Cu2HgSnTe3Se (Cm)
functional: Boltzmann equation in r2SCAN
mean relative phonon linewidth at 300 K (r2SCAN): 3.2 %

Sc3AgO (Imma), temperature: 300
functional: Boltzmann equation in r2SCAN
mean relative phonon linewidth at 300 K (r2SCAN): 1.1 %
proportion of the phonon thermal conductivity due to interband tunnelling at 300 K in r2SCAN: 3.22 %

Gd3GaO6 (Cmc2_1), temperature: 300
functional: Boltzmann equation in r2SCAN
mean relative phonon linewidth at 300 K (r2SCAN): 2.0 %
off-diagonal share of the lattice thermal conductivity at 300 K from r2SCAN Boltzmann transport: 7.02 %

Ag6TcF12 (R-3)
functional: Boltzmann equation in r2SCAN
mean relative phonon linewidth at 300 K (r2SCAN): 16.3 %

Cu7S4 (Pnma)
functional: Boltzmann equation in r2SCAN
mean relative phonon linewidth at 300 K (r2SCAN): 14.7 %

Ag2CuSbSe4 (I-4), temperature: 300
functional: Boltzmann equation in r2SCAN
mean relative phonon linewidth at 300 K (r2SCAN): 9.5 %

Cr2SiO5 (I4_1/amd), temperature: 300
functional: Boltzmann equation in r2SCAN
mean relative phonon linewidth at 300 K (r2SCAN): 0.8 %
off-diagonal share of the lattice thermal conductivity at 300 K from r2SCAN Boltzmann transport: 2.13 %

AgMn4Se8 (F-43m)
functional: Boltzmann equation in r2SCAN
mean relative phonon linewidth at 300 K (r2SCAN): 1.4 %

LiBe4P3 (R-3m)
functional: Boltzmann equation in r2SCAN
mean relative phonon linewidth at 300 K (r2SCAN): 12.7 %

CuHg2BSe4 (I-42m), temperature: 300
functional: Boltzmann equation in r2SCAN
mean relative phonon linewidth at 300 K (r2SCAN): 8.6 %

BiCuTe2 (Pnma)
functional: Boltzmann equation in r2SCAN+rVV10
mean relative phonon linewidth at 300 K (r2SCAN): 3.1 %

CuGeAsTe (Pca2_1), temperature: 300
functional: Boltzmann equation in r2SCAN
mean relative phonon linewidth at 300 K (r2SCAN): 1.0 %
off-diagonal share of the lattice thermal conductivity at 300 K from r2SCAN Boltzmann transport: 2.00 %

Rb3Au3Sb2 (R-3m)
functional: Boltzmann equation in r2SCAN
mean relative phonon linewidth at 300 K (r2SCAN): 31.3 %